Simulation summary

1. rhombohedral Ta₂Ti₃Mn (R3̄m): HSE (remark: doubtful: the k-mesh, or the interpolation on it, may be too coarse) density of states within about 0.2 eV of the Fermi level 0.646 states/eV per atom
2. orthorhombic Zr₂AgIn (Cmmm), lattice fixed to that of Zr₂ZnIn: AM05 computed band gap 0.00 eV